Cu5Si in P-62m, (10-10) surface, 15.2 Å film
functional: DFT (r2SCAN)
electron work function: 4.45 eV

MoFe4 in I4/mmm
functional: DFT (PBEsol)
formation enthalpy: 0.05 eV/atom

BaSe2O5 in C2/c
functional: HSE06+D3
calculated band gap: 4.50 eV

orthorhombic Sc6Zn5Si (scandium zinc silicide) in Cmmm, (010) facet, 14.0 Å thick film
functional: hybrid DFT (HSE06)
density of states N(E) averaged over approximately E_F ± 0.2 eV: 0.651 states/eV per atom

Ti2AlC MAX phase, W_{Al} defect, 1 out of 8
functional: r2SCAN+D3(BJ)-ATM
substitution energy: 2.53 eV

monoclinic In2Cu2Hf2SeS5 in Pm
functional: DFT (r2SCAN)
m_h* (harmonic average over directions): 0.463 m₀
ΔE_mix vs. P21/m InCuHfSe3 and P21/m InCuHfS3: 7.339 meV atom⁻¹

trigonal Sc3As2S in P-3m1
functional: PET-MAD-S 1.6 (machine-learned potential)
remark: without LO-TO splitting
highest phonon wavenumber at q = 0 (without LO–TO splitting): 285 cm⁻¹

tetragonal MgInAl intermetallic in I4mm, neutral V_{In} defect, relative to the pure elements, supercell of 27 atoms
functional: DFT (LDA)
remark: doubtful: it includes the strain energy of another functional's geometry
E_form: 0.73 eV

(101)-oriented tetragonal Cs2SeF4Cl2 surface in I4/m, 17.4 Å thick film
functional: HISS+SOC
calculated lowest direct band-gap energy E_dir: 4.353 eV

rhombohedral Pt2AuCu intermetallic in R-3m, (10-10) facet, 8.0 Å thick film
functional: hybrid DFT (HSE06)
density of states N(E) averaged over approximately E_F ± 0.2 eV: 0.428 states/eV per atom

monoclinic In8Ga4Sb5P7 in C2
functional: DFT (PBEsol)
mean atomic volume: 27.0 Å3/atom

orthorhombic ordered Si0.5Ge0.5C in Pmn21
functional: DFT (r2SCAN)
K_0: 193 GPa

rhombohedral Sr3Au2 intermetallic in R-3
functional: SOGGA
density of states N(E) averaged over approximately E_F ± 0.4 eV: 0.672 states/eV per atom

SrAg6As2 in P4/mmm, neutral Sr-on-Ag antisite (site 3 of 3), 36-atom cell, from the pure elements
functional: hybrid DFT (HSE06)
remark: doubtful: it includes the strain energy of another functional's geometry
E_form: -0.35 eV

monoclinic InRhCu10 intermetallic in Cm
functional: PET-OMAD-S (machine-learned potential)
mean atomic volume: 12.3 Å3/atom

orthorhombic Cs2GeF2BrCl3 in Fmm2
functional: hybrid DFT (HSE06)
calculated band gap: 4.25 eV